Ag2Bi2O2SSe in P4mm, no. 99, Pb_Bi (site 2 of 2), 1/8 substitution by SevenNet-l3i5+D3(BJ) (machine-learned potential) -> substitution energy 0.2 eV
SrSnO3 in Imma, Re substituting for Sr, 1 in 8 by r2SCAN meta-GGA -> substitution energy 9.3 eV
rhombohedral Ba2BiTaO6, Rb_Ba, 1/6 substitution by HSE06 hybrid DFT (remark: doubtful: it includes the strain energy of another functional's geometry) -> substitution energy 3.8 eV
mercuric sulfide (HgS) in P42/mnm, no. 136, In_Hg, 1/16 substitution by SOGGA11 (remark: doubtful) -> substitution energy -0.4 eV
9R-BaRuO3 in R-3m, La substituting for Ba (site 2 of 2), 1 in 6 by r2SCAN+SOC (remark: doubtful: it includes the strain energy of another functional's geometry) -> substitution energy -1.2 eV
Zr6CuTe2 in P31m, no. 157, Se_Te, 1/12 substitution by r2SCAN meta-GGA -> substitution energy -0.5 eV
YAl in Pm-3m, no. 221, Ta_Y, 1/16 substitution by SCAN (remark: doubtful: it includes the strain energy of another functional's geometry) -> substitution energy 2.3 eV
Tl2PdCl3Br in Amm2, Te substituting for Br, 1 in 4 by DFT (PBEsol) -> substitution energy 1.9 eV
CsCl-type RhIn in Pm-3m, Nb substituting for Rh, 1 in 16 by TPSS (remark: doubtful: it includes the strain energy of another functional's geometry) -> substitution energy 1.8 eV
scheelite-type calcium tungsten oxide, Ru_Ca, 1/8 substitution by HSE06 hybrid DFT -> substitution energy 7.6 eV
GeSi11 in R3, no. 146, As_Ge, 1/4 substitution by vdW-DF2 (remark: doubtful) -> substitution energy 0.7 eV
Ti2InN in P63/mmc, B substituting for N, 1 in 8 by DFT (PBEsol) -> substitution energy 2.5 eV
majindeite (Mg2Mo3O8), Bi_Mg (6-fold site), 1/4 substitution by DFT (PBEsol) (remark: doubtful: this method may have relaxed the cell to another structure than the given one) -> substitution energy 4.0 eV
Zr3TiN4 in P-1, P substituting for N (next to 1 Ti and 5 Zr), 1 in 16 by r2SCAN meta-GGA -> substitution energy 3.4 eV
cubic BaNbO3, Re_Nb, 1/8 substitution by MS-PBEl (remark: doubtful: it includes the strain energy of another functional's geometry) -> substitution energy 4.1 eV
BaPtSi3 in I4mm, no. 107, Ag_Pt, 1/5 substitution by HSE06 hybrid DFT (remark: doubtful: it includes the strain energy of another functional's geometry) -> substitution energy 2.4 eV